Simulation summary

[harmonic transition-state theory on rev-vdW-DF2] reaction CH3CH2OH* → CH3CH2O* + H* on Rh(111) precovered with 1.3 hfac per nm², 1.57 nm² cell, hfac: hexafluoroacetylacetonate (remark: this method missed its lab check on clean surfaces' barriers): log10 k_fwd (s⁻¹) at 200 °C = 3.4, log10 k_fwd (s⁻¹) at 300 °C = 5.1, log10 k_fwd (s⁻¹) at 400 °C = 6.3, log10 of the backward rate constant in site⁻¹ s⁻¹ at 300 °C and unit coverages = 4.0
[harmonic transition-state theory on r2SCAN+rVV10//rev-vdW-DF2] reaction Cu(P(CH3)3)(Cp)* → Cu(cyclo[CCHCHCHCH])(P(CH3)3)* + H* on Al-terminated θ-CuAl2(001) precovered with 16.4 H per nm², simulation cell of 1.83 nm² in the surface plane (remark: the same calculation in rev-vdW-DF2 missed its lab check on clean surfaces' barriers; the surface itself rearranges; the layer rearranges into a higher form than its reference, and a lower one may exist; may include a further rebuilding of the surface; may be too fast, as any rise to the separated fragments isn't counted): log10 k_fwd (s⁻¹) at 200 °C = 0.5, log10 k_fwd (s⁻¹) at 300 °C = 2.9, log10 k_fwd (s⁻¹) at 400 °C = 4.6, log10 γ (reaction probability per gas-phase collision with the surface, no blocking by the layer, 300 °C) = -7.1
[harmonic transition-state theory on r2SCAN+rVV10//rev-vdW-DF2] CH(ads) → C(ads) + H(ads) on Ir(111) covered with 3.9 N atoms nm⁻², simulation cell of 1.03 nm² in the surface plane (remark: the same calculation in rev-vdW-DF2 missed its lab check on clean surfaces' barriers): log10 k_fwd (s⁻¹) at 200 °C = 1.1, log10 k_fwd (s⁻¹) at 300 °C = 3.3, log10 k_fwd (s⁻¹) at 400 °C = 4.8, log10 of the backward rate constant in site⁻¹ s⁻¹ at 300 °C and unit coverages = 8.3
[harmonic transition-state theory on rev-vdW-DF2] reaction AlI* → Al* + I* on Al/Cu-terminated η2-CuAl(001) (axes b < c < a) (remark: this method missed its lab check on barriers): log10 k_fwd (s⁻¹) at 200 °C = 10.7, log10 k_fwd (s⁻¹) at 300 °C = 11.0, log10 k_fwd (s⁻¹) at 400 °C = 11.2, log10 of the backward rate constant in site⁻¹ s⁻¹ at 300 °C and unit coverages = 9.8, base-10 logarithm of the reactive sticking coefficient at 300 °C = 0.0
[harmonic transition-state theory on rev-vdW-DF2] the reaction MoCp2Cl2* + Al* → MoCp2Cl* + AlCl* on Mo(110) precovered with 14.3 Al per nm², 1.75 nm² cell (remark: this method missed its lab check on clean surfaces' barriers; the barrier may be too high, as the path starts above the reactants' lowest state; a lower path, on which other bonds change too, may exist; may be too fast, as any rise to the separated fragments isn't counted): log10 of the forward rate constant in s⁻¹ at 200 °C, per site at unit coverages = 3.2, log10 of the forward rate constant in s⁻¹ at 300 °C, per site at unit coverages = 4.5, log10 of the forward rate constant in s⁻¹ at 400 °C, per site at unit coverages = 5.4
[harmonic transition-state theory on optB88-vdW//rev-vdW-DF2] surface decomposition of Co(CH2CHCH2)* to Co* + CH2CHCH2* on the mixed Co/Si termination of CoSi2(110) (remark: the same calculation in rev-vdW-DF2 missed its lab check on barriers): log10 k_fwd (s⁻¹) at 200 °C = 7.2, log10 k_fwd (s⁻¹) at 300 °C = 8.2, log10 k_fwd (s⁻¹) at 400 °C = 9.0, log10 of the backward rate constant in site⁻¹ s⁻¹ at 300 °C and unit coverages = 5.2
[harmonic transition-state theory on RPBE//rev-vdW-DF2] Al* + NiCl2* → NiCl* + AlCl* on Al-terminated NiAl(100) (remark: the saddle is only one stage's, and another may be higher; DFT didn't follow the whole path): log10 of the forward rate constant in s⁻¹ at 200 °C, per site at unit coverages = 5.3, log10 of the forward rate constant in s⁻¹ at 300 °C, per site at unit coverages = 6.7, log10 of the forward rate constant in s⁻¹ at 400 °C, per site at unit coverages = 7.6, log10 of the backward rate constant in site⁻¹ s⁻¹ at 300 °C and unit coverages = 4.5
[harmonic transition-state theory on optB88-vdW//rev-vdW-DF2] reaction Ru(CH2CHCHCH2)(PhEt)* + O* → Ru(CH2CHCHCH2)* + cyclo[C(CH2CH3)(O)CHCHCHCHCH]* on Ru(0001) precovered with 5.0 O per nm², 1.59 nm² cell, PhEt: ethylbenzene (remark: the same calculation in rev-vdW-DF2 missed its lab check on clean surfaces' barriers; a pose with a barely broken bond is lower; an adsorbed state may be short-lived; the barrier may be far too high, as the path may not begin at the reactant's lowest pose; the barrier may be too low, as DFT didn't follow the whole path; DFT didn't follow the whole path; may be too fast, as any rise to the separated fragments isn't counted): log10 of the forward rate constant in s⁻¹ at 200 °C, per site at unit coverages = 0.0, log10 of the forward rate constant in s⁻¹ at 300 °C, per site at unit coverages = 2.3, log10 of the forward rate constant in s⁻¹ at 400 °C, per site at unit coverages = 3.9
[harmonic transition-state theory on r2SCAN+rVV10//rev-vdW-DF2] decomposition of Si3H8* to SiH3SiH2SiH2* + H* over Ni/Si-terminated NiSi(111) in the presence of coadsorbed PF3 (2.6 nm⁻²), simulation cell of 1.16 nm² in the surface plane (remark: the same calculation in rev-vdW-DF2 missed its lab check on clean surfaces' barriers; an adsorbed state may be short-lived): log10 k_fwd (s⁻¹) at 200 °C = 11.4, log10 k_fwd (s⁻¹) at 300 °C = 11.6, log10 k_fwd (s⁻¹) at 400 °C = 11.8
[harmonic transition-state theory on r2SCAN+rVV10//rev-vdW-DF2] HF* decomposition into F* + H* on aluminum/iridium-terminated IrAl(110) with 11.7 F per nm² already adsorbed, simulation cell of 1.02 nm² in the surface plane (remark: the same calculation in rev-vdW-DF2 missed its lab check on clean surfaces' barriers; the surface itself rearranges; the layer rearranges into a lower form than its reference; the layer has a lower arrangement that the search missed; counts from the reactant's rearranged layer; the top may be too high, as its layer is in a higher form than the reactant's; may include a further rebuilding of the surface): log10 k_fwd (s⁻¹) at 200 °C = 9.0, log10 k_fwd (s⁻¹) at 300 °C = 9.8, log10 k_fwd (s⁻¹) at 400 °C = 10.3
[harmonic transition-state theory on optB88-vdW//rev-vdW-DF2] reaction CoH(PF3)4* → CoH(PF3)3* + PF3* on Co/Si-terminated CoSi(100) precovered with 2.6 N(CH3)2 per nm², simulation cell of 1.56 nm² in the surface plane (remark: the same calculation in rev-vdW-DF2 missed its lab check on clean surfaces' barriers; it may split as it lands; only an estimate, as no saddle converged; may be too fast, as any rise to the separated fragments isn't counted): log10 k_fwd (s⁻¹) at 200 °C = 3.6, log10 k_fwd (s⁻¹) at 300 °C = 4.9, log10 k_fwd (s⁻¹) at 400 °C = 5.8
[harmonic transition-state theory on RPBE//rev-vdW-DF2] surface reaction Al(Me-amd)Cl2* ⟶ AlCl2* + Me-amd* on an Al-terminated Ni2Al3(10-11) slab, Me-amd: N,N'-dimethylacetamidinate (remark: the barrier may be far too high, as the path may not begin at the reactant's lowest pose): log10 k_fwd (s⁻¹) at 200 °C = 13.0, log10 k_fwd (s⁻¹) at 300 °C = 13.1, log10 k_fwd (s⁻¹) at 400 °C = 13.1, log10 of the backward rate constant in site⁻¹ s⁻¹ at 300 °C and unit coverages = 5.6, base-10 logarithm of the reactive sticking coefficient at 300 °C = -2.2